First-principles data

## amorphous In-Ga-Zn oxide (In:Ga:Zn = 1:4:1), Ga atom (bonded to 4 O; 2.31 Å from the defect) at interstitial H (charge +1; as a hydroxyl; nearest metals Ga at 2.3 Å, Zn at 2.3 Å, Ga at 2.4 Å, Ga at 2.5 Å and In at 2.8 Å)
HSE06 on r2SCAN geometries results
remark: such values missed their lab check; a learned potential made the glass
quadrupole coupling C_Q of ⁷¹Ga: -15.2 MHz

## interstitial H near the interface of SiO2 on Si(001) under 1.5% biaxial tension, 1.2 Å into the amorphous SiO2 from interface 1, bonded to 1 Si at charge +1, bonded to 1 H at charge -1
HSE results
remark: one site in one model; its rebonding leaves an atom further out short of a bond; the H stays a proton, with its electrons on the stack's own atoms; this method missed its lab check
isotropic Si-29 hyperfine coupling of the atom with the most spin (charge state 0): -180.4 MHz